Cd3PbS2Se2 in I4/mmm, no. 139 by r2SCAN → average volume per atom 23 Å³/atom
Ga2AlN3 in Cm, C substituting for N (site 4 of 6), 5.56% C by PBE (remark: doubtful: the moment doesn't fit the electron count, so bands are partly filled on this k-mesh) → total magnetic moment per cell 0.841 Bohr magnetons, largest on-site spin moment 0.213 Bohr magnetons
omega-WB2 by PBE → mean density of states in a window of roughly ±0.4 eV centred on EF 0.286 states/eV per atom
MoSSe in Cm, no. 8, neutral Se monovacancy (V_Se) (site 2 of 3), 27-atom simulation cell, with respect to the elemental phases by PET-OMat-S+D3(BJ) (machine-learned potential) → defect formation enthalpy ΔHf 3.0 eV
CaZrO3 in Imma by PBE+U → hole conductivity effective mass (directional harmonic mean) 1.020 mₑ
Pt-Ni-Cu-Al compound Pt2NiCuAl5 in P3m1, no. 156, (11-20) facet, slab thickness = 8.1 Å by PBE → electron work function 4.3 eV
Ni2AlAs (nickel aluminum arsenide) in Pmn21, no. 31, (010) facet, slab thickness = 10.8 Å by LDA → electron work function 4.1 eV
Li-Ca-Mg compound LiCa2Mg in Fm-3m, no. 225 by PBE → lattice parameter along the a axis 7.952 Å, ρ_calc 1.472 g/cm3, nearest-neighbor distance averaged over all atoms 3.443 Å, shortest interatomic distance 3.443 Å
Ta in Im-3m by r2SCAN → mean density of states in a window of roughly ±0.2 eV centred on EF 1.275 states/eV per atom, average Fermi velocity 6.073 10⁵ m/s
H2MnO2 in C2/m, Bi substituting for Mn, 1 in 6 by r2SCAN+rVV10 (remark: doubtful: it includes the strain energy of another functional's geometry) → substitution energy E_sub 3.5 eV
C in Fd-3m, (110) surface, 12.6 Å film, hydrogen-capped by PBE0@PBE → electron affinity (EA) 0.5 eV
ordered Sc0.5Al0.5N(11-20) surface in P3m1, no. 156, slab thickness = 10.0 Å by LDA → electron affinity (EA) 2.1 eV
fluorite CdF2(110) surface in Fm-3m, no. 225, slab thickness = 5.8 Å by PBEsol → electron affinity (EA) 4.6 eV; vs expt.: CdF2 (fluorite, Fm-3m): electron affinity = 4 eV (single crystal, photoemission yield)
NaLiGa2Te4 (sodium lithium gallium telluride) in I-4, no. 82, (100) facet, slab thickness = 13.5 Å by PBEsol → electron affinity (EA) 3.8 eV
GeSSe, substitutional P impurity at the S site (P_S) in a sheet, 1 of 12 replaced by PET-OMat-S (machine-learned potential) → substitution energy E_sub 1.3 eV
CdHgZn2Se4 in Pm by MACE-MPA-0 (machine-learned potential) → energy of mixing ΔE_mix (reference states: CdZnSe2 and HgZnSe2, both in space group R3m) 0.367 meV/atom
zinc-blende CdS in F-43m, no. 216, substitutional Se impurity at the S site (Se_S), 1 of 16 replaced by HSE06@PBE → calculated widest DOS gap near the Fermi level EF 1.838 eV, calculated energy separation between the highest filled and lowest empty states 1.838 eV; vs expt.: undoped CdS (cubic, F-43m): band gap = 2.48 eV
ordered Ge0.3Si0.7 in Imm2, no. 44 by PET-OMat-S (machine-learned potential) → bulk modulus B0 77 GPa
Cd2TiSnO6 (cadmium titanium tin oxide) in R3, no. 146 by LDA → calculated energy gap 2.3 eV
Mg3ZnO4 in P-43m by LDA → Hill shear modulus 45.41 GPa, polycrystalline Young's modulus (Hill) 122.8 GPa, energy of mixing ΔE_mix (reference states: ZnO and MgO, both in space group F-43m) -10.21 meV/atom
Fe-Co compound Fe2Co, (010)-oriented film, thickness ≈ 8 Å, indexed as {110} in the underlying cubic cell, Mn substituted for the outermost Fe by PBE → net magnetization 2.5 μB/atom
Li-Ag compound LiAg in R-3m, no. 166 by PET-OMAD-S (machine-learned potential) → heat of formation -0.1 eV atom⁻¹
Ag5CuSn2 in P21/m by PBEsol → lattice parameter along the a axis 5.938 Å, cell length b 4.661 Å, c 10.10 Å, conventional unit-cell parameter β 90.52 deg
orthorhombic MnAl6, substitutional Co impurity at the Mn site (Co_Mn), 1 of 4 replaced by PBEsol → mean density of states in a window of roughly ±0.4 eV centred on EF 0.316 states/eV per atom
Li2S (lithium sulfide) in Immm, no. 71, neutral native S interstitial (S_i), +3.6% biaxial (110) strain, 24-atom supercell, Li-rich conditions by r2SCAN+rVV10 (remark: doubtful: it includes the strain energy of another functional's geometry) → defect formation enthalpy ΔHf 5.9 eV
TiP-type HfP, neutral Hf monovacancy (V_Hf), calculated in a cell of 32 atoms by r2SCAN+D3(BJ)-ATM+SOC → mean density of states in a window of roughly ±0.4 eV centred on EF 0.308 states/eV per atom
Al3B2P2As3 in R3m, (11-20) surface, 7.5 Å film by PBEsol → ionization energy 5.2 eV
BP, (110)-oriented film, slab thickness of about 10 Å by vdW-DF-cx → calculated minimum direct band gap 1.504 eV
β-Ga2O3 in C2/m, (100) surface, 11.9 Å film by revPBE → ionization energy 7.0 eV
rock-salt PbTe(110) surface in Fm-3m, no. 225, slab thickness = 4.6 Å by vdW-DF2 → ionization energy 4.7 eV; vs expt.: PbTe (Fm-3m): ionisation energy = 5 eV (photoemission threshold)
Co6PdPtSi8 in R3 by SevenNet-0 (machine-learned potential) → stiffness matrix element C44 67.94 GPa, ω_max(Γ) of the simulation cell 409.6 cm⁻¹, energy of mixing ΔE_mix (reference states: Co3PdSi4 and Co3PtSi4, both in space group R3) 0.704 meV/atom, νH 0.359, polycrystalline longitudinal sound velocity 6.019 km s⁻¹, polycrystalline transverse sound velocity 2.824 km s⁻¹
ordered Mg2Si0.25Ge0.75 in Pm-3m, no. 221 by PBE → average volume per atom 22 Å³/atom